Computed values

formula & symmetry & case & functional & remark & result \\
\hline
hexagonal Mg$_{2}$CuAl intermetallic & P6$_{3}$/mmc, #194 & - & HSE06 hybrid DFT & - & density of states within about 0.2 eV of the Fermi level 0.230 states/eV per atom \\
orthorhombic magnesium zinc sulfide MgZn$_{2}$S$_{3}$ & Imm2, #44 & (010) facet, 11.6 Å thick film & HSE06 hybrid DFT & - & mean distance to the nearest neighbour 2.323 Å; distance between the film's outermost nuclei 10.03 Å; shortest distance between two atoms 2.269 Å \\
orthorhombic Fe$_{5}$NiAl$_{6}$ intermetallic & Cmmm, #65 & (010) facet, 18.1 Å thick film & DFT (PBEsol) & - & density of states within about 0.2 eV of the Fermi level 0.909 states/eV per atom; largest spin moment on one atom 1.906 μB \\
tetragonal sodium lithium sulfide NaLiS & P4/nmm, #129 & point defect Pb$_{\mathrm{Na}}$, x_Pb = 6.25% & DFT (PBEsol) & - & calculated widest gap near the Fermi level 2.083 eV; calculated gap between filled and empty levels 0.364 eV \\
trigonal barium metatantalate & P-31m, #162 & (11-20) facet, 10.7 Å thick film & r2SCAN meta-GGA & - & electron affinity 2.89 eV \\
triclinic Sc$_{3}$In$_{7}$ intermetallic & P-1, #2 & point defect Hf$_{\mathrm{Sc}}$ (next to 10 In and 2 Sc), substitution level 1/9 & r2SCAN+SOC & doubtful: it includes the strain energy of another functional's geometry & substitution energy 0.74 eV \\
orthorhombic manganese gallium aluminum oxide MnGaAlO$_{4}$ & Cmcm, #63 & point defect V$_{\mathrm{Al}}^{0}$, periodic cell with 28 atoms & r2SCAN meta-GGA & not the ground state & mean outward shift of the defect site's first shell of neighbours 0.378 Å; largest shift of a host atom 0.423 Å \\
triclinic Ge$_{2}$Bi$_{2}$Te$_{5}$ & P1, #1 & point defect Bi$_{\mathrm{Te}}^{0}$ (site 5 of 10), periodic cell with 36 atoms & DFT (PBEsol) & - & mean outward shift of the defect site's first shell of neighbours -0.076 Å; largest shift of a host atom 0.260 Å \\
MgZn2Se2Te & Imm2 & Bi substituting for Mg, 1 in 5 & EV93 & - & net spin moment of the cell 0.995 μB; largest spin moment on one atom 0.320 μB \\
orthorhombic zinc chromium aluminum sulfide ZnCrAlS$_{4}$ & Imma, #74 & point defect Ga$_{\mathrm{Al}}$, substitution level 1/4 & MS-PBEl & - & net spin moment of the cell 12 μB; largest spin moment on one atom 2.946 μB \\
ScOI & C2/m & sheet, 2 layers & rVV10 & - & mean electron effective mass 1.19 m_e \\
rhombohedral Al$_{4}$CdP$_{4}$Se & R3m, #160 & point defect V$_{\mathrm{P}}^{0}$ (site 3 of 4), periodic cell with 40 atoms & r2SCAN meta-GGA & - & mean outward shift of the defect site's first shell of neighbours -0.130 Å; largest shift of a host atom 0.335 Å \\
triclinic SnIn$_{2}$Br$_{2}$I$_{2}$ & P-1, #2 & point defect Sn$_{\mathrm{In}}^{0}$, periodic cell with 35 atoms & HSE06 hybrid DFT & doubtful & net spin moment of the cell 0.250 μB; largest spin moment on one atom 0.035 μB \\
orthorhombic thallium mercury selenide Tl$_{2}$HgSe$_{2}$ & Pbam, #55 & (010) facet, 22.8 Å thick film & HISS & - & electron affinity 4.38 eV \\
monoclinic lanthanum tantalate & C2/c, #15 & - & MACE-MPA-0+D3(BJ) (machine-learned potential) & - & formation energy -3.48 eV/atom \\
Y2LuSc3Pd6 & Immm & - & DFT (PBEsol) & - & density of states within about 0.4 eV of the Fermi level 0.681 states/eV per atom; highest zone-centre vibration of the computed cell 218.9 cm⁻¹; energy of mixing from YScPd2 and LuScPd2 in the Fm-3m structure 0.198 meV/atom \\